Calculated properties

With r2SCAN, we obtain for a neutral Ni vacancy in YNiCu [Pmma] (24-atom cell, from the pure elements) a formation energy of 0.91 eV.